compound, space group, theory, remark, result
RuNiSrB₂, "I4̄m2, #119", r2SCAN meta-GGA, "metallic, and in good metals electrons carry most of the heat", Pugh ratio (K/G) 1.58; longitudinal wave velocity 5.60 km s⁻¹; transverse acoustic velocity 3.28 km s⁻¹; v_m 3.64 km s⁻¹; Debye temperature θ_D 439 K; minimal lattice thermal conductivity (k_min) 1.1 W/m·K
Ru₁₉Gd₅P₁₂, "P6̄2m, #189", r2SCAN meta-GGA, -, average net Bader charge per Gd atom 1.62 e; average net Bader charge per Ru atom -0.17 e; average net Bader charge per P atom -0.41 e